Formula; Case; Functional; Remark; In-plane stress along the cell's 5.43 Å edge (of the equally strained bulk crystal, positive if tensile) [GPa]; In-plane stress perpendicular to the cell's 5.43 Å edge (of the equally strained bulk crystal, positive if tensile) [GPa]; In-plane shear stress magnitude along the cell's 5.43 Å edge (of the equally strained bulk crystal) [GPa]
free-standing ZrO2 slab (parent phase: polar orthorhombic Pca21, orientation: (011), cation layers: 8); polar c axis, +3% in-plane biaxial strain, 1 OH⁻ on the P+ face and 1 H⁺ on the P− face per 40 Å²; r2SCAN+rVV10; not checked against measurements; 9.44; 8.46; 0.01